When V_Ga near the interface of HfO2 with the (0001) face of GaN (6.1 Å into the GaN from interface 1 (Ga-face (0001) GaN against HfO2), site bonded to 4 N) is calculated with HSE06 hybrid DFT (remark: one site in one model; not converged with the cell's size; an unsure charge correction; this method missed its lab check), the ε(-2/-3) − E_VBM, a-HfO2 is 2.77 eV and the conduction band minimum of amorphous HfO2 minus the (-2/-3) charge transition level is 2.79 eV.
We ran TASK on interstitial O near the interface of amorphous HfO2 on amorphous Al2O3 (3.1 Å into the amorphous HfO2 from interface 1, bonded to 2 Hf + 1 O at charge +2, bonded to 3 Hf at charge -2) (remark: one site in one model; a metastable level in HSE06; the glass itself may hold the carrier; includes a wider rearrangement of the stack; the defect moves or rebonds away from this site; not converged with the cell's size; the same calculation in HSE06 missed its lab check) and found that its ε(0/-1) − E_VBM, a-HfO2 is 0.82 eV and its ε(-1/-2) − E_VBM, a-HfO2 is 0.17 eV.
We ran TASK on oxygen interstitial close to the amorphous HfO2/amorphous SiO2 interface (in a-HfO2 1.0 Å from interface 2, nearest neighbours 2 Hf + 1 O when q = +2, 2 Hf + 1 Si when q = -2) (remark: one site in one model; the glass itself may hold the carrier; the defect moves or rebonds away from this site; the same calculation in HSE06 missed its lab check) and found that its ε(+2/0) − E_VBM, a-HfO2 is 0.20 eV.